Relaxed structures from a DFT study of these cases:
- an S vacancy with added O near the interface of amorphous Al2O3 on monolayer MoS2
- an S vacancy near the interface of amorphous Al2O3 on monolayer MoS2

They can include metastable forms and reference structures, such as a clean host or a free molecule. Learned potentials proposed many of the starting structures, and made any amorphous part.

A periodic cell (Al60H8Mo16O95S31, charge -2), relaxed in r2SCAN+rVV10:
210
Lattice="12.6898 0 0 0 10.9897 0 0 0 19.6064" pbc="T T T"
S 3.693 7.21 1.349
S 3.678 1.733 1.53
S 6.848 1.732 1.55
S 2.072 4.48 1.52
S 5.283 4.479 1.508
S 11.608 4.485 1.54
S 0.498 7.222 1.503
S 6.853 7.212 1.529
S 2.117 9.973 1.523
S 5.269 9.971 1.51
S 8.44 9.976 1.538
S 0.481 1.746 1.633
S 10.014 1.735 1.569
S 8.437 4.473 1.555
S 10.005 7.23 1.551
S 11.571 9.972 1.571
Mo 2.155 6.349 2.999
Mo 5.198 6.32 3.018
Mo 3.689 8.964 3.003
Mo 2.102 0.798 3.093
Mo 5.253 0.801 3.082
Mo 8.414 0.799 3.105
Mo 11.591 0.803 3.127
Mo 0.497 3.61 3.119
Mo 3.689 3.592 3.064
Mo 6.83 3.57 3.099
Mo 10.036 3.588 3.109
Mo 8.423 6.303 3.101
Mo 11.609 6.312 3.08
Mo 0.518 9.049 3.066
Mo 6.855 9.055 3.076
Mo 9.997 9.052 3.115
O 3.685 7.218 4.068
S 3.684 1.744 4.616
S 5.233 4.532 4.623
S 11.617 4.527 4.644
S 2.134 4.564 4.615
S 0.577 7.217 4.604
S 6.777 7.215 4.623
S 2.144 9.897 4.579
S 5.224 9.916 4.607
S 0.519 1.739 4.656
S 6.825 1.727 4.651
S 10.009 1.741 4.65
S 8.424 4.478 4.658
S 10.021 7.22 4.652
S 11.627 9.945 4.651
S 8.413 9.962 4.664
H 2.031 10.708 6.561
H 8.34 6.956 6.757
H 8.842 1.557 6.923
H 3.161 2.304 7.29
O 11.357 3.484 7.317
O 2.208 2.635 7.374
O 2.215 10.925 7.493
O 11.641 6.524 7.738
O 8.514 6.886 7.711
O 10.521 9.122 7.729
O 12.27 0.639 7.831
O 9.314 1.531 7.761
O 4.704 2.062 7.809
O 0.712 8.88 7.895
Al 11.067 1.969 8.018
O 6.671 4.562 8.031
O 3.898 4.829 8.053
O 1.069 5.328 8.067
Al 1.25 1.34 8.247
Al 12.006 4.815 8.161
Al 10.222 7.508 8.194
Al 11.969 9.872 8.236
Al 0.723 7.118 8.29
O 2.718 7.583 8.316
Al 5.272 3.622 8.393
Al 2.268 4.105 8.391
O 4.55 9.921 8.416
Al 2.461 9.378 8.455
Al 7.127 6.088 8.606
O 5.626 7.159 8.572
Al 5.17 0.627 8.684
Al 3.973 6.446 8.739
O 6.83 1.093 9.153
O 0.464 2.751 9.259
Al 5.516 8.753 9.346
Al 8.578 1.43 9.409
O 2.269 1.113 9.698
O 10.656 1.933 9.778
O 11.57 4.727 9.895
O 10.098 7.165 9.906
O 0.21 7.281 10.014
O 12.013 9.937 10.043
O 2.689 3.819 10.084
O 5.283 3.435 10.205
O 2.126 9.656 10.235
O 9.301 10.987 10.181
O 7.576 6.198 10.325
O 6.865 9.351 10.254
O 4.829 0.578 10.493
O 3.733 6.18 10.505
Al 1.683 2.51 10.624
O 8.01 2.574 10.662
Al 11.801 3.065 10.658
Al 11.521 6.309 10.742
Al 11.055 0.264 10.788
Al 3.103 0.157 10.93
Al 6.2 1.938 10.861
O 4.621 8.6 10.857
Al 0.543 8.821 10.905
Al 4.024 4.479 11.104
Al 8.193 10.074 11.129
Al 8.937 7.113 11.321
O 12.472 1.188 11.393
Al 3.41 7.577 11.605
Al 5.596 9.956 11.742
O 0.559 3.315 11.826
Al 6.829 5.606 11.802
O 9.159 8.803 11.852
O 7.023 0.179 12.012
O 2.554 1.68 12.115
Al 8.839 3.122 12.082
O 10.579 3.442 12.052
O 10.22 6.158 12.098
O 1.75 7.93 12.122
O 5.301 4.988 12.335
O 12.561 5.713 12.277
O 12.05 8.437 12.35
O 3.877 10.359 12.399
O 10.554 10.814 12.521
O 5.832 2.292 12.634
O 2.893 4.371 12.612
O 7.697 4.31 12.686
O 7.743 6.788 12.753
Al 0.682 1.618 12.867
Al 1.024 4.463 13.107
Al 10.953 4.883 13.088
Al 0.467 7.176 13.146
Al 10.538 9.108 13.053
O 8.783 1.803 13.22
O 6.191 9.024 13.175
O 4.017 7.154 13.26
Al 7.05 1.25 13.629
Al 3.192 2.716 13.632
O 1.346 0.049 13.687
Al 10.291 1.064 13.716
Al 6.038 3.82 13.741
Al 3.089 10.81 13.842
Al 3.459 5.591 13.975
O 11.973 1.567 14.101
O 1.461 2.868 14.142
Al 8.118 5.702 14.102
O 1.603 5.882 14.137
Al 4.906 8.384 14.164
O 12.19 4.357 14.332
O 9.636 4.753 14.311
O 4.283 3.901 14.544
O 9.451 8.626 14.484
O 3.713 1.267 14.624
O 12.137 7.16 14.689
O 6.842 2.608 14.835
O 6.56 5.252 14.795
Al 7.485 9.144 14.765
O 6.94 10.9 14.811
O 3.648 9.494 14.902
O 11.672 9.767 14.914
Al 0.244 10.953 15.056
O 9.757 0.455 15.233
Al 12.577 2.828 15.404
O 6.025 8.262 15.503
Al 0.038 5.643 15.69
O 3.756 6.015 15.708
O 8.457 6.541 15.726
Al 10.092 7.146 15.798
Al 12.542 8.38 16.005
Al 10.039 9.821 16.039
Al 9.878 4.35 16.054
O 1.171 9.596 16.066
O 0.513 1.275 16.244
O 10.79 2.83 16.259
Al 4.078 1.407 16.374
Al 4.259 4.422 16.437
O 10.986 5.683 16.399
O 8.253 9.622 16.432
O 0.651 4.115 16.521
Al 2.879 9.531 16.491
Al 6.971 2.746 16.604
Al 7.044 5.487 16.581
Al 7.063 0.014 16.664
Al 9.834 1.406 16.712
O 0.981 6.972 16.664
O 3.293 2.922 16.779
O 8.296 4.119 16.782
O 10.898 8.357 16.78
O 5.723 1.298 16.874
O 5.843 4.085 17.029
Al 2.696 6.647 17.005
O 3.001 0.184 17.176
O 8.139 1.442 17.156
Al 5.572 8.084 17.197
O 3.643 8.164 17.313
O 10.571 0.002 17.484
Al 1.959 3.741 17.614
Al 1.363 0.773 17.687
O 6.293 6.636 17.658
O 5.959 9.778 17.711
O 2.943 5.15 17.878
H 11.337 10.825 18.071
H 5.571 10.149 18.517
O 0.353 10.668 18.532
O 1.496 2.33 18.581
H 0.55 10.256 19.377
H 1.043 2.301 19.463

A periodic cell (Al60H8Mo16O95S31, charge +2), relaxed in r2SCAN+rVV10:
210
Lattice="12.6898 0 0 0 10.9897 0 0 0 19.6064" pbc="T T T"
S 3.76 6.956 1.367
S 5.344 4.222 1.54
S 0.576 6.95 1.528
S 6.923 6.951 1.54
S 2.18 9.713 1.534
S 5.331 9.717 1.534
S 0.558 1.481 1.646
S 3.748 1.475 1.55
S 6.919 1.477 1.574
S 10.091 1.471 1.588
S 2.152 4.228 1.567
S 8.509 4.213 1.581
S 11.682 4.212 1.577
S 10.084 6.968 1.573
S 8.509 9.722 1.562
S 11.651 9.719 1.573
Mo 2.235 6.096 3.037
Mo 5.27 6.083 3.04
Mo 3.76 8.709 3.028
Mo 2.18 0.545 3.114
Mo 11.671 0.543 3.149
Mo 5.321 0.551 3.11
Mo 8.494 0.554 3.133
Mo 3.75 3.318 3.104
Mo 6.906 3.316 3.127
Mo 10.095 3.308 3.141
Mo 8.491 6.048 3.122
Mo 11.688 6.055 3.113
Mo 0.578 8.785 3.079
Mo 6.909 8.792 3.092
Mo 10.084 8.8 3.131
Mo 0.586 3.331 3.159
O 3.755 6.965 4.093
S 2.21 4.306 4.65
S 5.303 4.282 4.65
S 0.645 6.967 4.629
S 6.848 6.965 4.641
S 2.205 9.629 4.597
S 5.295 9.66 4.632
S 0.597 1.466 4.683
S 3.753 1.475 4.657
S 6.895 1.472 4.68
S 10.087 1.467 4.688
S 8.492 4.224 4.688
S 11.683 4.245 4.665
S 10.092 6.969 4.668
S 8.483 9.702 4.678
S 11.695 9.685 4.675
H 1.842 10.614 6.572
H 8.279 7.055 6.77
H 9.137 2.414 7.228
H 3.241 2.383 7.27
O 2.259 2.683 7.281
O 11.326 3.619 7.303
O 2.269 10.94 7.375
O 10.522 9.228 7.632
O 4.704 2.09 7.731
O 11.62 6.671 7.657
O 8.487 6.961 7.71
O 12.336 0.706 7.783
O 0.734 8.969 7.813
O 9.477 1.809 7.895
O 6.624 4.614 7.989
O 1.044 5.409 8.017
Al 1.35 1.359 8.145
O 3.821 4.836 8.076
Al 11.974 4.991 8.104
Al 11.331 2.15 8.226
Al 10.197 7.626 8.179
Al 11.987 9.952 8.188
Al 0.766 7.219 8.271
O 2.705 7.632 8.277
Al 5.221 3.662 8.379
Al 2.156 4.098 8.425
Al 2.528 9.438 8.442
O 4.516 9.944 8.417
Al 7.093 6.133 8.61
O 5.585 7.187 8.571
Al 5.138 0.667 8.673
Al 3.924 6.464 8.743
O 6.802 1.141 9.099
O 0.469 2.809 9.073
Al 8.509 1.493 9.375
Al 5.503 8.78 9.366
O 2.328 1.155 9.611
O 11.527 4.932 9.834
O 10.069 7.324 9.885
O 10.901 2.023 9.982
O 0.215 7.391 9.969
O 12 9.983 9.977
O 9.343 0.132 10.138
O 2.558 3.799 10.122
O 5.2 3.437 10.169
O 6.867 9.412 10.231
O 2.142 9.716 10.206
O 7.57 6.258 10.311
O 4.825 0.613 10.476
O 3.652 6.211 10.497
Al 1.524 2.416 10.593
O 7.977 2.648 10.631
Al 11.658 3.432 10.739
Al 11.184 0.359 10.8
Al 11.497 6.52 10.751
Al 3.099 0.22 10.934
Al 6.163 1.981 10.853
O 4.629 8.615 10.888
Al 0.567 8.916 10.889
Al 3.933 4.499 11.085
Al 8.21 10.188 11.068
Al 8.889 7.241 11.313
O 0.173 0.952 11.352
Al 3.399 7.598 11.628
Al 5.601 10.006 11.745
O 0.42 3.292 11.792
Al 6.789 5.691 11.782
O 9.138 8.927 11.845
O 7.019 0.247 11.982
O 2.564 1.73 12.106
Al 8.768 3.204 12.074
O 10.471 3.659 12.057
O 10.203 6.342 12.098
O 1.739 7.997 12.118
O 12.529 5.767 12.225
O 5.27 5.023 12.259
O 12.024 8.481 12.279
O 3.882 10.419 12.407
O 10.621 10.912 12.482
O 5.829 2.349 12.616
O 2.821 4.439 12.613
O 7.655 4.402 12.699
O 7.687 6.884 12.738
Al 0.739 1.584 12.901
Al 10.536 9.189 13.03
Al 0.954 4.488 13.068
Al 10.891 5.065 13.113
Al 0.438 7.233 13.114
O 8.779 1.875 13.202
O 6.168 9.087 13.194
O 3.979 7.177 13.314
Al 7.039 1.314 13.615
Al 3.17 2.767 13.586
Al 10.28 1.122 13.699
Al 6.039 3.891 13.679
O 1.383 0.085 13.79
Al 3.122 10.877 13.866
Al 3.335 5.65 14.013
O 11.97 1.61 14.06
O 1.433 2.917 14.103
Al 8.044 5.828 14.119
O 1.514 5.938 14.124
Al 4.872 8.441 14.172
O 12.135 4.418 14.29
O 9.59 4.934 14.328
O 4.289 3.952 14.465
O 9.424 8.718 14.468
O 3.706 1.359 14.641
O 12.057 7.211 14.638
O 6.829 2.688 14.819
O 6.493 5.331 14.817
Al 7.457 9.195 14.758
O 6.92 10.963 14.797
O 3.608 9.539 14.927
O 11.679 9.806 14.865
Al 0.209 0.033 15.086
O 9.75 0.496 15.209
Al 12.551 2.901 15.366
O 5.99 8.299 15.507
Al 0.02 5.711 15.649
O 8.395 6.672 15.739
O 3.588 5.92 15.825
Al 10.073 7.197 15.768
Al 9.875 4.425 16.038
Al 12.5 8.439 15.959
Al 9.997 9.865 16.011
O 10.763 2.893 16.204
Al 4.4 4.394 16.229
O 1.082 9.717 16.244
O 0.458 1.362 16.25
Al 4.047 1.507 16.393
O 10.974 5.751 16.405
O 8.214 9.698 16.435
O 0.641 4.181 16.458
Al 2.832 9.586 16.506
Al 7.032 0.094 16.644
Al 6.992 2.831 16.586
Al 7.052 5.592 16.609
O 0.931 7.078 16.599
Al 9.816 1.473 16.668
O 3.324 3.084 16.814
O 8.302 4.213 16.784
O 10.867 8.426 16.759
O 5.701 1.387 16.88
O 8.13 1.514 17.139
O 5.874 4.163 17.063
Al 2.592 6.676 17.121
O 2.985 0.264 17.189
Al 5.528 8.153 17.197
O 3.595 8.208 17.334
O 10.555 0.079 17.469
Al 1.929 3.885 17.602
Al 1.324 0.827 17.664
O 6.283 6.731 17.71
O 5.912 9.868 17.693
H 11.284 10.953 18.097
O 2.532 5.36 18.239
H 5.314 10.354 18.271
O 1.483 2.412 18.55
H 0.426 9.909 18.723
O 0.412 10.866 18.792
H 0.955 2.435 19.361

A periodic cell (Al60H8Mo16O95S31, charge +1, net moment 1 μB), relaxed in r2SCAN+rVV10:
210
Lattice="12.6898 0 0 0 10.9897 0 0 0 19.6064" pbc="T T T"
S 3.768 6.992 1.366
S 3.755 1.511 1.544
S 5.351 4.258 1.534
S 0.584 6.987 1.517
S 6.93 6.987 1.536
S 2.189 9.748 1.527
S 5.338 9.753 1.528
S 0.564 1.519 1.639
S 6.925 1.512 1.567
S 10.097 1.507 1.58
S 8.515 4.249 1.572
S 11.69 4.248 1.568
S 2.158 4.261 1.559
S 10.089 7.004 1.565
S 8.515 9.756 1.556
S 11.655 9.752 1.567
Mo 2.24 6.13 3.03
Mo 5.277 6.118 3.037
Mo 3.767 8.745 3.025
Mo 2.187 0.581 3.107
Mo 5.328 0.586 3.105
Mo 8.501 0.589 3.127
Mo 11.678 0.579 3.141
Mo 10.103 3.345 3.133
Mo 3.757 3.353 3.099
Mo 6.915 3.35 3.121
Mo 8.499 6.082 3.116
Mo 11.696 6.091 3.102
Mo 0.585 8.821 3.071
Mo 6.917 8.828 3.089
Mo 10.09 8.834 3.126
Mo 0.593 3.368 3.152
O 3.76 7 4.095
S 2.215 4.342 4.648
S 5.309 4.315 4.647
S 0.651 7.002 4.625
S 6.856 6.999 4.639
S 2.21 9.665 4.593
S 5.301 9.695 4.631
S 0.601 1.502 4.68
S 3.758 1.51 4.654
S 6.903 1.507 4.676
S 10.095 1.504 4.683
S 8.502 4.258 4.685
S 11.691 4.287 4.662
S 10.1 7.001 4.665
S 8.49 9.738 4.675
S 11.704 9.722 4.67
H 1.855 10.623 6.567
H 8.274 7.04 6.764
H 9.115 2.365 7.211
H 3.219 2.373 7.281
O 2.239 2.674 7.3
O 11.314 3.596 7.318
O 2.256 10.933 7.389
O 10.512 9.206 7.616
O 4.692 2.08 7.74
O 11.615 6.65 7.664
O 8.48 6.945 7.705
O 12.324 0.691 7.794
O 0.722 8.952 7.819
O 9.459 1.778 7.892
O 6.614 4.601 7.989
O 1.036 5.392 8.023
O 3.816 4.826 8.085
Al 11.966 4.968 8.107
Al 1.334 1.347 8.165
Al 11.304 2.123 8.224
Al 10.191 7.613 8.173
Al 11.967 9.93 8.19
Al 0.752 7.202 8.272
O 2.697 7.618 8.277
Al 5.214 3.649 8.385
Al 2.152 4.089 8.438
Al 2.508 9.423 8.442
O 4.51 9.934 8.416
Al 7.086 6.119 8.604
O 5.579 7.177 8.57
Al 5.124 0.657 8.677
Al 3.918 6.455 8.746
O 6.791 1.129 9.104
O 0.456 2.796 9.107
Al 8.502 1.471 9.379
Al 5.496 8.771 9.363
O 2.331 1.148 9.618
O 11.528 4.914 9.84
O 10.064 7.302 9.881
O 10.889 1.999 9.982
O 0.214 7.374 9.975
O 11.982 9.954 9.974
O 9.336 0.113 10.138
O 2.554 3.795 10.133
O 5.2 3.428 10.175
O 6.863 9.399 10.225
O 2.137 9.698 10.206
O 7.564 6.243 10.305
O 4.821 0.593 10.485
O 3.65 6.204 10.501
Al 1.533 2.405 10.607
O 7.976 2.634 10.629
Al 11.68 3.401 10.724
Al 11.494 6.501 10.746
Al 11.203 0.341 10.803
Al 3.087 0.199 10.934
Al 6.158 1.971 10.853
O 4.626 8.605 10.886
Al 0.555 8.911 10.883
Al 3.932 4.49 11.086
Al 8.203 10.172 11.065
Al 8.887 7.22 11.307
O 0.179 0.925 11.366
Al 3.39 7.597 11.626
Al 5.596 9.997 11.743
O 0.425 3.281 11.807
Al 6.787 5.674 11.778
O 9.129 8.907 11.838
O 7.018 0.236 11.98
O 10.481 3.638 12.046
O 2.57 1.72 12.117
Al 8.776 3.189 12.067
O 10.202 6.324 12.094
O 1.731 7.991 12.121
O 12.528 5.759 12.23
O 5.268 5.014 12.264
O 12.017 8.471 12.283
O 3.872 10.4 12.409
O 10.616 10.895 12.484
O 5.827 2.337 12.617
O 2.821 4.434 12.619
O 7.656 4.384 12.69
O 7.689 6.866 12.731
Al 0.731 1.577 12.9
Al 10.522 9.172 13.015
Al 0.955 4.481 13.07
Al 10.894 5.043 13.103
Al 0.432 7.227 13.114
O 8.781 1.863 13.199
O 6.167 9.081 13.19
O 3.973 7.174 13.312
Al 7.039 1.305 13.614
Al 3.168 2.759 13.591
Al 10.281 1.109 13.697
Al 6.04 3.879 13.678
O 1.383 0.083 13.8
Al 3.12 10.873 13.867
Al 3.337 5.644 14.009
O 11.968 1.603 14.066
O 1.434 2.909 14.112
Al 8.049 5.812 14.11
O 1.513 5.931 14.129
Al 4.872 8.439 14.165
O 12.135 4.409 14.291
O 9.592 4.909 14.319
O 4.29 3.944 14.467
O 9.431 8.707 14.462
O 3.71 1.351 14.645
O 12.058 7.209 14.643
O 6.833 2.681 14.817
O 6.499 5.32 14.811
Al 7.449 9.197 14.751
O 6.914 10.964 14.798
O 3.611 9.536 14.928
O 11.682 9.804 14.887
Al 0.212 0.029 15.094
O 9.749 0.489 15.209
Al 12.554 2.894 15.367
O 5.989 8.292 15.501
Al 0.023 5.705 15.647
O 8.405 6.654 15.729
O 3.593 5.916 15.819
Al 10.078 7.192 15.759
Al 9.876 4.417 16.032
Al 12.501 8.436 15.967
Al 9.996 9.856 16.011
O 10.765 2.885 16.208
Al 4.4 4.389 16.229
O 1.09 9.709 16.25
O 0.462 1.358 16.256
Al 4.053 1.5 16.396
O 10.976 5.742 16.398
O 8.214 9.684 16.427
O 0.643 4.176 16.46
Al 2.839 9.582 16.508
Al 7.038 0.084 16.638
Al 6.993 2.821 16.583
Al 7.055 5.582 16.601
O 0.933 7.072 16.601
Al 9.819 1.464 16.668
O 3.326 3.077 16.812
O 8.304 4.203 16.781
O 10.864 8.414 16.762
O 5.705 1.38 16.883
O 8.133 1.506 17.137
O 5.876 4.153 17.057
Al 2.597 6.672 17.117
O 2.988 0.259 17.192
Al 5.534 8.142 17.192
O 3.599 8.2 17.331
O 10.554 0.071 17.471
Al 1.932 3.879 17.603
Al 1.328 0.823 17.668
O 6.284 6.717 17.7
O 5.915 9.857 17.687
H 11.288 10.944 18.094
O 2.545 5.353 18.229
H 5.338 10.333 18.294
O 1.489 2.407 18.547
H 0.442 9.91 18.76
O 0.403 10.868 18.785
H 1.002 2.416 19.387

A periodic cell (Al60H8Mo16O95S31, charge -1, net moment 1 μB), relaxed in r2SCAN+rVV10:
210
Lattice="12.6898 0 0 0 10.9897 0 0 0 19.6064" pbc="T T T"
S 3.658 7.166 1.362
S 3.647 1.692 1.535
S 2.039 4.437 1.544
S 5.24 4.435 1.523
S 0.472 7.173 1.505
S 6.818 7.165 1.53
S 2.083 9.929 1.533
S 5.23 9.93 1.518
S 8.4 9.932 1.548
S 0.448 1.707 1.627
S 6.812 1.691 1.552
S 9.983 1.691 1.569
S 8.402 4.432 1.556
S 11.576 4.436 1.552
S 9.975 7.187 1.552
S 11.537 9.933 1.566
Mo 2.124 6.306 3.015
Mo 5.168 6.289 3.03
Mo 3.661 8.918 3.016
Mo 2.072 0.774 3.098
Mo 5.219 0.764 3.092
Mo 8.386 0.769 3.11
Mo 11.563 0.764 3.13
Mo 3.643 3.536 3.083
Mo 6.805 3.526 3.107
Mo 9.989 3.535 3.115
Mo 0.472 3.557 3.136
Mo 8.389 6.261 3.105
Mo 11.584 6.276 3.086
Mo 0.469 9 3.067
Mo 6.806 9.002 3.082
Mo 9.974 9.013 3.118
O 3.651 7.175 4.09
S 3.651 1.695 4.636
S 2.099 4.522 4.638
S 5.199 4.488 4.634
S 0.542 7.178 4.615
S 6.747 7.173 4.634
S 2.099 9.856 4.579
S 5.189 9.875 4.621
S 0.486 1.692 4.671
S 6.793 1.686 4.662
S 9.977 1.696 4.662
S 8.391 4.438 4.67
S 11.577 4.482 4.651
S 9.99 7.18 4.656
S 8.376 9.919 4.663
S 11.593 9.907 4.659
H 2.008 10.668 6.551
H 8.325 6.975 6.753
H 8.993 1.826 7.003
H 3.186 2.333 7.294
O 11.355 3.514 7.334
O 2.22 2.644 7.357
O 2.263 10.917 7.455
O 11.639 6.589 7.69
O 8.504 6.899 7.704
O 10.525 9.158 7.666
O 12.322 0.65 7.827
O 9.412 1.611 7.843
O 4.7 2.047 7.782
O 0.736 8.903 7.858
O 6.635 4.562 8.016
Al 11.19 2.016 8.129
O 3.846 4.798 8.1
Al 11.989 4.895 8.107
O 1.058 5.347 8.054
Al 1.312 1.322 8.22
Al 10.214 7.557 8.174
Al 11.981 9.88 8.207
Al 0.754 7.149 8.281
O 2.717 7.58 8.304
Al 5.238 3.613 8.394
O 4.537 9.898 8.43
Al 2.192 4.07 8.459
Al 2.501 9.383 8.451
Al 7.114 6.083 8.597
O 5.607 7.144 8.58
Al 5.144 0.616 8.682
Al 3.949 6.425 8.753
O 6.813 1.075 9.123
O 0.485 2.774 9.221
Al 8.532 1.404 9.392
Al 5.52 8.736 9.364
O 2.337 1.11 9.662
O 11.562 4.835 9.845
O 10.832 1.936 9.898
O 10.095 7.23 9.887
O 0.233 7.316 9.996
O 12.007 9.911 10
O 2.625 3.776 10.148
O 9.347 0.041 10.166
O 5.249 3.402 10.194
O 6.885 9.351 10.242
O 2.153 9.655 10.228
O 7.592 6.203 10.304
O 4.846 0.553 10.499
O 3.698 6.173 10.517
Al 1.617 2.405 10.644
O 8.009 2.577 10.63
Al 11.785 3.264 10.642
Al 11.523 6.406 10.737
Al 11.191 0.294 10.798
Al 3.115 0.149 10.942
Al 6.191 1.932 10.854
O 4.646 8.577 10.888
Al 0.566 8.856 10.894
Al 3.99 4.463 11.104
Al 8.224 10.103 11.094
Al 8.931 7.154 11.307
O 0.11 0.95 11.382
Al 3.415 7.567 11.63
Al 5.621 9.958 11.745
O 0.492 3.262 11.831
Al 6.832 5.618 11.776
O 9.167 8.839 11.847
O 7.048 0.185 11.996
O 10.561 3.528 12.013
O 2.601 1.681 12.133
Al 8.839 3.131 12.051
O 10.23 6.226 12.089
O 1.755 7.943 12.133
O 12.564 5.716 12.246
O 5.311 4.979 12.29
O 12.048 8.436 12.315
O 3.898 10.356 12.418
O 10.622 10.848 12.496
O 5.859 2.291 12.623
O 2.87 4.395 12.634
O 7.705 4.323 12.67
O 7.736 6.805 12.732
Al 0.735 1.561 12.901
Al 10.552 9.135 13.034
Al 0.999 4.447 13.09
Al 10.945 4.938 13.078
Al 0.455 7.184 13.13
O 8.814 1.818 13.197
O 6.205 9.032 13.183
O 4.007 7.145 13.311
Al 7.077 1.258 13.617
Al 3.202 2.718 13.614
Al 10.313 1.069 13.708
Al 6.078 3.828 13.69
O 1.403 0.049 13.77
Al 3.14 10.833 13.871
Al 3.387 5.608 14.01
O 11.994 1.569 14.081
O 1.473 2.87 14.133
Al 8.113 5.737 14.093
O 1.555 5.893 14.14
Al 4.913 8.405 14.167
O 12.18 4.358 14.304
O 9.638 4.801 14.3
O 4.329 3.898 14.489
O 9.456 8.663 14.464
O 3.738 1.304 14.654
O 12.088 7.162 14.665
O 6.874 2.628 14.818
O 6.559 5.265 14.794
Al 7.493 9.152 14.757
O 6.947 10.914 14.802
O 3.67 9.512 14.932
O 11.697 9.767 14.9
Al 0.263 10.949 15.093
O 9.768 0.45 15.215
Al 12.592 2.838 15.386
O 6.031 8.255 15.5
Al 0.055 5.651 15.664
O 8.469 6.578 15.707
O 3.651 5.897 15.799
Al 10.132 7.14 15.755
Al 9.91 4.354 16.03
Al 12.541 8.385 15.994
Al 10.034 9.814 16.024
O 1.162 9.617 16.135
O 10.804 2.828 16.23
O 0.507 1.295 16.254
Al 4.402 4.353 16.267
Al 4.082 1.444 16.408
O 11.008 5.68 16.395
O 8.249 9.634 16.429
O 0.676 4.123 16.481
Al 2.882 9.541 16.51
Al 7.068 0.03 16.649
Al 7.021 2.762 16.586
Al 7.094 5.519 16.582
O 0.964 7.005 16.622
Al 9.855 1.405 16.69
O 3.346 3.014 16.811
O 8.336 4.141 16.771
O 10.896 8.36 16.765
O 5.738 1.328 16.877
O 5.904 4.1 17.038
O 8.162 1.45 17.144
Al 2.644 6.634 17.104
O 3.005 0.213 17.196
Al 5.574 8.088 17.193
O 3.642 8.154 17.316
O 10.582 0.002 17.471
Al 1.968 3.826 17.626
Al 1.361 0.806 17.692
O 6.323 6.655 17.665
O 5.949 9.796 17.693
H 11.34 10.831 18.067
O 2.669 5.287 18.171
H 5.508 10.198 18.452
O 1.524 2.373 18.568
O 0.342 10.761 18.601
H 0.611 10.214 19.341
H 1.047 2.363 19.425
